According to r2SCAN+rVV10, ordered FeSe0.25Te0.75 (P4mm) (uniaxial strain ∥ [100]: -4.5%) has a net magnetization of 1.20 μB/atom.

According to GGA-PBE, CoMo3 (R-3m) (remark: not the ground state) has a net magnetization of 0.00 μB/atom.

According to SCAN, Cs2MnTe2 (Ibam) (-1.5% uniaxial strain along [010]) has a net magnetization of 1.00 μB/atom.

At the AM05 level, antifluorite dipotassium hexabromorhenate (remark: not the ground state) shows a net magnetization of 0.33 μB/atom.

At the r2SCAN meta-GGA level, CaV2GeO6 (Cc) shows a net magnetization of 0.40 μB/atom.

According to r2SCAN+rVV10, iron mononitride (FeN) (P63/mmc) has a net magnetization of 0.92 μB/atom.

According to r2SCAN meta-GGA, RuCo4Ni2 (Cm) (+1.6% equibiaxial strain in (010)) has a net magnetization of 1.32 μB/atom.

According to PBE+U, CoZnO2 (Cm) (-1.5% equibiaxial strain in (001)) has a net magnetization of 0.00 μB/atom.

At the AM05 level, Pt2VPdGe2Si2 (Pm) shows a net magnetization of 0.07 μB/atom.

At the GGA-PBEsol level, cubic triiron tetraoxide (P = 2 GPa) shows a net magnetization of 0.57 μB/atom. In the lab, Fe3O4 (inverse spinel, Fd-3m) at ambient pressure shows a saturation moment per atom of 0.586 μB (low temperature).

At the GGA-PBE level, SrFeNO2 (P4/mmm) (+2% equibiaxial strain in (001)) shows a net magnetization of 0.40 μB/atom.

At the GGA-PBE level, ordered Cr3P0.5As1.5 (Cmc21) shows a net magnetization of 0.40 μB/atom.